Calculated properties

compound	symmetry	case	method	remark	result
Ti-substituted Zn<sub>2</sub>SnO<sub>4</sub> (P<sub>4122</sub>) (6.25% Sn-site substitution, [Ti] = 7.7×10²⁰ cm⁻³)	-	neutral dopants in a periodic supercell, undoped r2SCAN lattice parameters, without SOC	LAK on r2SCAN geometries	not checked against measurements	impurity scattering potential for electrons (rms matrix element times cell volume) at q = 0.63 Å⁻¹ and 1.11 eV from the conduction band edge 56 eV Å³
In-Ga-Zn oxide (amorphous, 1:1:2 metal atomic ratio)	-	O atom (bonded to 1 Ga and 2 Zn; 3.73 Å from the defect) at interstitial H (charge +1; as a hydroxyl; nearest metals Ga at 2.4 Å, Zn at 2.5 Å, Ga at 2.7 Å, Zn at 2.8 Å and In at 2.9 Å)	r2SCAN	not checked against measurements; a learned potential made the glass; without the cell's charged background, about 0.2 eV higher per unit of positive charge; with the core hole its sign may differ	O 1s binding energy shift without final-state effects, relative to the O average in the defect-free film -0.37 eV; ΔE<sub>B</sub>(O 1s, initial state) with respect to the same site in the defect-free cell 0.10 eV
SiH2Cl2 adsorbed on Ru/Si-terminated CsCl-type RuSi(110) precovered with 16.5 Ru per nm²	-	A = 0.97 nm²	RPBE//rev-vdW-DF2	the same calculation in rev-vdW-DF2 missed its lab check on clean surfaces; the program warned about an electronic state; an adsorbed state may be short-lived; it may split as it lands	surface binding energy of the adsorbate, E<sub>b</sub> (negative if bound) 0.27 eV
Ga-Zn-O in the amorphous phase (Ga:Zn at. ratio 1:1)	-	Zn atom (bonded to 4 O; 3.62 Å from the defect) at an O vacancy holding one H (charge +1; as H on metal; the missing O was bonded to 2 Ga and 1 Zn; nearest metals Zn at 1.9 Å, Ga at 2.0 Å, Ga at 3.1 Å, Zn at 3.3 Å and Zn at 3.5 Å)	r2SCAN	not checked against measurements; a learned potential made the glass; without the cell's charged background, about 0.2 eV higher per unit of positive charge; with the core hole its sign may differ	Zn 1s binding energy shift without final-state effects, relative to the Zn average in the defect-free film 0.01 eV; ΔE<sub>B</sub>(Zn 1s, initial state) with respect to the same site in the defect-free cell 0.02 eV
4H-silicon carbide	-	Sc<sub>Si</sub>-Va<sub>C</sub> complex, 4H polytype, charge -2, spin 1/2, on the hexagonal site of C and the quasi-cubic site of Si, about Cs symmetry, nucleus: Si with 4 C at 1.88 to 1.89 Å, 5.15 Å from the atom with the most spin, mean of 2 alike	r2SCAN on HSE06 geometries	-	∫(ρ↑ − ρ↓) dV over the atom's Voronoi cell 0.022 electrons
GaN(10-10) with one NH<sub>2</sub> on each surface Ga atom and one H on each surface N atom	-	surface N atom (bonded to 2 H, and to O of the adsorbate; accepting an H bond from N, donating an H bond to N; 0.5 Å above the adsorbate-free surface's top heavy atom) beside reacted atomic O (turned into H2NO (with NH2 from the slab, on Ga)), adsorption density 1.01 nm⁻²	r2SCAN+rVV10	other products may be lower	shortest N–H bond 1.02 Å; max. N-H bond distance 1.03 Å; N–O(ads) bond length 1.45 Å; H-bond distance as acceptor, measured to the H on the donor N 1.89 Å; H···N distance of the donated hydrogen bond 2.08 Å
bare Si(100) p(2x2) slab with tilted dimers	-	one impact of a neutral 25 eV Kr atom, perpendicular impact on a slab at 0 K, lateral offsets of 1.79 Å from an uppermost Si and 0.84 Å from Si lying 1.4 Å below the top, depth positive below the highest host atom	r2SCAN molecular dynamics	one trajectory, not a mean	projectile depth after 50.7 fs 0.02 Å; projectile depth after 57.9 fs 0.38 Å; projectile depth after 125.9 fs 1.70 Å; projectile depth after 251.9 fs 1.73 Å; projectile depth after 347.9 fs 0.01 Å; projectile depth after 419.9 fs -1.93 Å
an extra Cl atom in amorphous W64B20N16	-	in one cell, at the most stable site, with nearby atoms W 2.45, W 2.49, W 2.66, W 2.73, N 2.77, N 2.81, N 2.81, N 2.82, W 2.93, W 3.09 Å away	r2SCAN	a most stable site has a host atom moved to another place, and a lower one may have been missed; a learned potential made the glass	net Bader charge of the chlorine atom -0.66 e; approximate partial volume of Cl 16.8 Å³; maximum host-atom displacement (W atom) 1.72 Å
TiSi<sub>2</sub> (titanium disilicide)	#63	Zn in solid solution, chemical potentials bounded by the elemental phases or spontaneous vacancy formation, competing compounds not considered	r2SCAN	not checked against measurements	activation energy for interstitial diffusion at equilibrium under Ti-rich conditions, referenced to the most stable site 5.85 eV; activation energy for interstitial diffusion at equilibrium under Si-rich conditions, referenced to the most stable site 5.15 eV
amorphous In-Ga-Zn oxide (In:Ga:Zn = 2:3:1)	-	Zn atom (bonded to 5 O; 2.01 Å from the defect) at an O vacancy (charge +2; the missing O was bonded to 2 In, 1 Ga and 1 Zn; nearest metals In at 2.0 Å, Zn at 2.0 Å, In at 2.4 Å, Ga at 2.6 Å and Ga at 3.6 Å)	LAK on r2SCAN geometries	such values missed their lab check; a learned potential made the glass	electric quadrupole interaction constant C_Q(⁶⁷Zn) -16.9 MHz
AlN (aluminum nitride)	#186	substitutional Ge on the Al site at a mixed-type threading dislocation with b = a + c, slip vector 1/3⟨11-23⟩, slip plane (1-100), line sense [0001], minimum-energy core found, single defect in a cell 10.0 Å long along the line	HSE06 on r2SCAN geometries	the same calculation in r2SCAN missed its lab check in Si; may not be converged with the cell's size	E<sub>b</sub> to the dislocation (E<sub>b</sub> > 0 attractive), E<sub>F</sub> − E<sub>VBM</sub> = 1.35 eV 0.51 eV; E<sub>b</sub> to the dislocation (E<sub>b</sub> > 0 attractive), E<sub>F</sub> − E<sub>VBM</sub> = 4.15 eV 2.81 eV
surface reaction Ir(CH<sub>2</sub>CCH<sub>2</sub>)* ⟶ Ir* + CH<sub>2</sub>CCH<sub>2</sub>* over Si-terminated IrSi (011) (b < a < c) bearing 16.5 Si per nm² of precoverage	-	A = 1.57 nm²	r2SCAN+rVV10//rev-vdW-DF2	the same calculation in rev-vdW-DF2 missed its lab check on clean surfaces' barriers; the surface itself rearranges; the barrier may be too low, as DFT didn't follow the whole path	activation energy (E<sub>a</sub>) relative to the adsorbed reactant state 0.97 eV; reverse activation barrier from the separately adsorbed products 2.28 eV; difference in gas-referenced transition-state energy between the covered and clean surfaces (covered − clean) -1.20 eV
gaseous Fe2(hmds)2(NHtBu)2	-	from the crystal structure (P21/c, Z = 2, primitive cell), disordered in reality, modelled as ordered	r2SCAN on an unrelaxed geometry taken from a crystal	the crystal's bond lengths may be wrong, to judge by measurements	energy of the S = 4 state relative to the broken-symmetry S = 0 state 45 kJ/mol; energy of the broken-symmetry S = 1 state relative to the broken-symmetry S = 0 state 93.0 kJ/mol; energy of the S = 3 state relative to the broken-symmetry S = 0 state 102 kJ/mol; energy of the S = 2 state relative to the broken-symmetry S = 0 state 142 kJ/mol; energy of the S = 5 state relative to the broken-symmetry S = 0 state 387 kJ/mol; energy of the S = 0 state relative to the broken-symmetry S = 0 state 424 kJ/mol
calcium and tungsten co-doped HfO<sub>2</sub>, monoclinic P21/c polymorph, 6.25% and 6.25% of cation sites respectively	-	cell and ions relaxed to zero stress, single Hf<sub>28</sub>Ca<sub>2</sub>W<sub>2</sub>O<sub>64</sub> SQS cell	r2SCAN	not checked against measurements	min(a<sub>pc</sub>, b<sub>pc</sub>, c<sub>pc</sub>) 5.122 Å; intermediate axis length of the pseudocubic unit cell 5.188 Å; largest of the three pseudocubic cell lengths 5.297 Å
pristine Mo(110) slab	-	band of the wag of CH2 bonded to C and three Mo (one mode per cell) at the reacting site before the step Et* + H* → C2H6 (earlier: C2H6 dissociates at a bond to H), simulation cell of 1.1 nm²	r2SCAN+rVV10	not checked against measurements	IR intensity per cell with the field normal to the surface 1.8 km/mol
reaction Ni(acac)2* + H* → Ni(acac)* + Hacac* on Ni/Si-terminated NiSi(010) (axes b < a < c)	-	Hacac: acetylacetone (enol), acac: acetylacetonate	RPBE//rev-vdW-DF2	this method puts whole depositions too far uphill; may include a sideways shift of the top layer, which this method favours	surface reaction energy ΔE, each adsorbate in its own cell 0.55 eV
one Cl atom on free-standing graphene with a single C vacancy whose 3 rim atoms are replaced by N	-	-	transition-state theory on rev-vdW-DF2 on r2SCAN+rVV10 geometries	not checked against measurements; bonds of the sheet break open; the atom probably desorbs more easily than it passes; rough, by a factor of ten or more; no tunnelling	log10 of the rate constant in s⁻¹ for crossing the barrier through the sheet from the landing site at 25 °C -79.2; log10 of the rate constant in s⁻¹ for crossing the barrier through the sheet from the landing site at 400 °C -28.5
interstitial O near the interface of SiO2 on the polar faces of 4H-SiC	-	0.7 Å into the amorphous SiO2 from interface 1, the Si face, (0001), of 4H-SiC against SiO2, bonded to 1 C + 1 Si at charge +2, bonded to 1 Si at charge -2	HSE06	one site in one model; one charge is only metastable; this method missed its lab check	position of the 0/-1 charge transition level relative to the valence-band maximum of 4H-SiC 3.93 eV; E<sub>C</sub> − E(0/-1) for 4H-SiC -0.79 eV; (0/-1) charge transition level above the a-SiO<sub>2</sub> VBM 6.14 eV; separation between the amorphous SiO<sub>2</sub> conduction-band edge and the 0/-1 trap level, E<sub>C</sub> − E<sub>t</sub> 1.33 eV; position of the 0/-2 charge transition level relative to the valence-band maximum of 4H-SiC 3.60 eV; E<sub>C</sub> − E(0/-2) for 4H-SiC -0.47 eV
slab model of the antipolar orthorhombic Pbca Hf<sub>0.5</sub>Zr<sub>0.5</sub>O<sub>2</sub> (211) surface (free-standing, 5 cation layers)	-	(hkl) in the 10.0 × 5.2 × 5.1 Å cell setting, Hf/Zr ordered in alternate planes, in-plane ε<sub>xx</sub> = ε<sub>yy</sub> = +1.5%, no adsorbates	one-shot HSE06 on r2SCAN+rVV10 orbitals and geometries	not checked against measurements; it may have no barrier to the lower form; only metastable; the k-mesh can miss a band edge	E<sub>vac</sub> − E<sub>CBM</sub>(bulk) at the surface with the higher vacuum level 2.51 eV; electron affinity from the bulk CBM at the surface with the lower vacuum level 2.46 eV
amorphous In-Zn oxide (In:Zn = 5:1)	-	O atom (neighbours In at 1.99 Å (which has 5 O), In at 2.07 Å (5 O), In at 2.11 Å (5 O)), defect-free, quenched sample 2, 1 eV broadening, energy scale calibrated to ZnO's measured peak	r2SCAN with half a core hole	such values missed their lab check; a learned potential made the glass	X-ray absorption onset E<sub>onset</sub> at the O K edge (0.25 Mb criterion) 531.26 eV; intensity-weighted mean energy of the O K-edge absorption (528–548 eV) 538.60 eV; E<sub>peak</sub> (O K-edge XAS, peak 1 of 4) 533.1 eV; energy of the 2nd of 4 maxima in the oxygen K-edge X-ray absorption spectrum 537.6 eV; O K-edge XANES peak position (peak 3 of 4) 540.1 eV; E<sub>peak</sub> (O K-edge XAS, peak 4 of 4) 544.7 eV
hydroxylated monoclinic ZrO2(-111), with 4.5 bridging OH per nm²	-	C atom (bonded to H and 2 C; one of 3 alike) of intact adsorbed pyridine, coverage 0.75 per nm²	HSE06 ΔSCF on r2SCAN+rVV10 geometries	not checked against measurements	shift in C 1s binding energy relative to C with H and 2 C neighbours in gas-phase pyridine, averaged over 3 such atoms -0.43 eV
interstitial O near the a-HfO<sub>2</sub>/a-In<sub>2</sub>O<sub>3</sub> interface	-	at a depth of 1.4 Å in amorphous In<sub>2</sub>O<sub>3</sub> from interface 1, bonded to 2 In + 1 O for q = +2 and to 4 In for q = -2	HSE06	one site in one model; one charge is only metastable; the glass itself may hold the carrier; not converged with the cell's size; this method missed its lab check	(0/-1) charge transition level above the a-In<sub>2</sub>O<sub>3</sub> VBM 2.35 eV; separation between the amorphous In<sub>2</sub>O<sub>3</sub> conduction-band edge and the 0/-1 trap level, E<sub>C</sub> − E<sub>t</sub> -0.32 eV; (0/-1) charge transition level above the a-HfO<sub>2</sub> VBM 2.63 eV; separation between the amorphous HfO<sub>2</sub> conduction-band edge and the 0/-1 trap level, E<sub>C</sub> − E<sub>t</sub> 2.93 eV
the gas-phase protolysis W(CH3)5(NH2) + NH3 → W(CH3)4(NH2)2 + CH4	-	-	ωB97M-V//ωB97X-D3(BJ)	this method missed its lab check on transition metals' reaction enthalpies	ΔH<sub>r</sub>(T = 298 K) -98.3 kJ mol⁻¹; free enthalpy of reaction Δ<sub>r</sub>G at 100 °C and 1 bar -89.4 kJ mol⁻¹; free enthalpy of reaction Δ<sub>r</sub>G at 200 °C and 1 bar -86.8 kJ mol⁻¹; free enthalpy of reaction Δ<sub>r</sub>G at 300 °C and 1 bar -84.0 kJ mol⁻¹; free enthalpy of reaction Δ<sub>r</sub>G at 400 °C and 1 bar -81.3 kJ mol⁻¹
tetragonal (P42/nmc) ZrO2 with Y on 6.25% of the cation sites and Cl on 3.12% of the anion sites	-	stress-free, one quasi-random Zr30Y2O62Cl2 cell	HSE06	not checked against measurements; the tetragonal cell is distorted, and is tetragonal only on average	mean optical dielectric constant 4.63
BCl<sub>3</sub>(ads) on clean Re(0001)	-	coverage 0.95 per nm², reacted: split into BCl2 (on Re) and Cl (on Re), 1 B-Cl bond opened	vdW-DF2	the same calculation in r2SCAN+rVV10 missed its lab check; other products may be lower	energy of reactive adsorption from the gas phase, negative for exothermic adsorption -1.08 eV
VN (vanadium nitride)	#187	Au<sub>V</sub>	PBEsol on r2SCAN geometries	not checked against measurements	solution energy of Au relative to bulk Au and bulk V 7.47 eV
In-Ga-O in the amorphous phase (In:Ga at. ratio 1:2)	-	O atom (bonded to 2 In and 1 Ga; 3.86 Å from the defect) at interstitial H (charge +1; as a hydroxyl; nearest metals Ga at 2.4 Å, Ga at 2.5 Å, In at 2.6 Å, Ga at 2.9 Å and In at 3.3 Å)	r2SCAN	such values missed their lab check; a learned potential made the glass; includes a lasting rearrangement of the glass	¹⁷O NMR quadrupolar coupling parameter C_Q -4.77 MHz; asymmetry η<sub>Q</sub> of the quadrupole coupling tensor 0.59
BH<sub>2</sub>Cl* dissociation to BH<sub>2</sub>* + Cl* at the (100) surface of rhodium	-	-	harmonic transition-state theory on rev-vdW-DF2	this method missed its lab check on barriers	log10 of the forward rate constant in s⁻¹ at 200 °C 12.6; log10 of the forward rate constant in s⁻¹ at 300 °C 12.7; log10 of the forward rate constant in s⁻¹ at 400 °C 12.7; log10 of the reverse rate constant in s⁻¹ at 300 °C, per site at unit coverages 0.9; log10 γ at 300 °C, γ = reaction probability per gas-surface collision 0.0
alpha-quartz GeO2	P3121	N on O's site next to Y on Ge's site, in its lowest form at each charge	HSE06	not checked against measurements	relaxation volume in charge state 0 24.7 Å³
Cl diffusion along the coincidence interface of Ir(111) with Si-terminated 3C-SiC(111)	-	matched at 4:3 surface cells, rotated by 30°, SiC strained by 1.9% and 1.9%	PBEsol	the same calculation in r2SCAN missed its lab check; an idealized interface	E<sub>seg</sub> relative to the most stable bulk Ir site (negative = bound) -1.98 eV
SiH<sub>3</sub>SiH<sub>2</sub>SiH<sub>2</sub>/CH<sub>3</sub>-covered tetragonal WSi<sub>2</sub>(112) (Si-terminated, 4.8 CH<sub>3</sub>/nm²)	-	A = 1.24 nm²	optB88-vdW//rev-vdW-DF2	the same calculation in rev-vdW-DF2 missed its lab check on clean surfaces	energy of formation from SiH<sub>4</sub>(g) and H<sub>2</sub>(g) 0.16 eV; coverage-induced change in adsorption energy from the clean surface (positive if weaker) 1.26 eV
fluorinated wurtzite ZnO(0001), with 5.6 bridging F per nm²	-	recoil ejection of Zn from the surface, Zn launched straight out along the surface normal, 3×Zn-O + 2×Zn-F bonds, 1.10 Å under the highest atom, A = 1.08 nm², T = 0 K	r2SCAN	not checked against measurements	energy required to fully detach neutral Zn without re-optimisation of any atomic positions 8.28 eV